## S$_{3}$Ti, neutral S antisite on the Ti site in a sheet, 32-atom host supercell
rev-vdW-DF2 results
computed occupied-unoccupied gap: 0.165 eV

## Ru$_{3}$Sn$_{7}$ [Im$\bar{3}$m], Sn-site Si (7-fold site), 1-in-28 replacement
HSEsol results
computed occupied-unoccupied gap: 0.000 eV

## La$_{5}$Sb$_{8}$Y$_{3}$ [R$\bar{3}$m], neutral Y antisite on the La site (site 1 of 3), 32-atom host supercell
HSE12s results
computed occupied-unoccupied gap: 0.000 eV

## CaCoO$_{8}$S$_{2}$ [C2/m], neutral interstitial H atom, 36-atom host supercell
HSE results
computed occupied-unoccupied gap: 0.242 eV
net spin magnetic moment per cell: 8 Bohr magnetons
maximum atom-resolved spin moment: 2.717 Bohr magnetons